First-principles data

Formula & Space group & System & Theory & Remark & Result \\
\hline
bare Ru(0001) slab & - & surface Ru atom (bonded to 9 Ru, and to 2 C of the adsorbate; 0.2 Å above the adsorbate-free surface's top heavy atom) beside intact adsorbed tricarbonyl(1,3-cyclohexadiene)ruthenium, surface coverage 0.99 nm⁻² & PBEsol ΔSCF on r²SCAN+rVV10 geometries & its lab check passed, but had no case like this; at best metastable, as a reacted form is lower & Ru 3d5/2 binding energy (referenced to the Fermi level, calibrated to one measured line) 279.78 eV; binding energy offset of the ruthenium 3d5/2 photoemission peak from the substrate's own peak -0.21 eV \\
amorphous InGaZnO4 of low density (4.75 g/cm³) & - & O atom (bonded to 1 In and 2 Ga; 2.97 Å from the defect) at an O vacancy (charge 0; the missing O was bonded to 1 In and 2 Zn; nearest metals In at 2.0 Å, Zn at 2.2 Å, Zn at 2.6 Å, Ga at 3.1 Å and Ga at 3.3 Å) & r2SCAN & such values missed their lab check; a learned potential made the glass; includes a lasting rearrangement of the glass & C_Q (e²qQ/h) of ¹⁷O -5.13 MHz; ηQ 0.74 \\
α-Al₂O₃ & R-3c, no. 167 & C_Al–Si_Al center, charge 0, C3 symmetry, atom: the defect's C, with 3 O and 1 Al as neighbours & r2SCAN & - & highest single-atom vibrational wavenumber with all other atoms frozen 878 cm^-1; Einstein wavenumber along the intermediate principal axis (all other atoms fixed) 717 cm^-1; lowest principal Einstein frequency of the atom with the rest of the lattice held fixed 714 cm^-1 \\
wurtzite GaN & - & Ta_Ga, q = +2, n_def = 1 × 10²⁰ cm⁻³, no scattering by free carriers & HSE06 (partly with r²SCAN force constants) + T-matrix and Boltzmann transport & the same calculation in r2SCAN missed its lab check on dopants that give free carriers; the defect's scattering is probably a little low; from a small supercell, whose images affect the defect strongly & mean phonon-defect scattering rate τ⁻¹ at a frequency of 1 THz 0.17 ns⁻¹; mean phonon-defect scattering rate τ⁻¹ at a frequency of 1.5 THz 0.96 ns⁻¹; mean phonon-defect scattering rate τ⁻¹ at a frequency of 2 THz 3.8 ns⁻¹; mean phonon-defect scattering rate τ⁻¹ at a frequency of 3 THz 48 ns⁻¹; mean phonon-defect scattering rate τ⁻¹ at a frequency of 4 THz 93 ns⁻¹; mean phonon-defect scattering rate τ⁻¹ at a frequency of 6 THz 51 ns⁻¹ \\
F on O's site in amorphous In-Ga oxide (In:Ga = 1:1) & - & at an O site originally bonded to Ga at 1.83 Å, In at 2.11 Å, In at 2.16 Å, Fermi level at the conduction band minimum, against ½F2 and ½O2 & DD-PBE0 & a learned potential made the glass; not checked against measurements; one site in one model; includes a lasting rearrangement of the glass & ΔEf (charge -1) 0.12 eV \\
Sc-doped tetragonal (P42/nmc) Hf₀.₅Zr₀.₅O₂ with Sc on 12.5% of cation sites and compensating vacancies on 3.12% of O sites & - & epitaxial constraint: polar phase (111), biaxial strain 0%, orientation of lowest energy for this phase, 1 SQS, Hf₁₄Zr₁₄Sc₄O₆₂ & r²SCAN+rVV10 & - & cell volume divided by the number of cation sites 32.97 Å^3; in-plane film stress, averaged over the two in-plane directions (tensile > 0) 0.4 GPa \\
gas-phase dissociation EtOH → CH3CHOH + H & - & parent molecule: ethanol & ωB97M-V//ωB97X-D3(BJ) & not checked against measurements & bond dissociation energy D_0 3.98 eV \\
an O vacancy near the interface of amorphous HfO2 on amorphous Al2O3 & - & 5.1 Å into the amorphous Al2O3 from interface 2, at a site bonded to 3 Al, Fermi level at the VBM of amorphous HfO2, against O2 molecules & HSE06 & one site in one model; not converged with the cell's size; a lower structure may be missing; not checked against measurements & ΔEf, charge state +2 -0.78 eV \\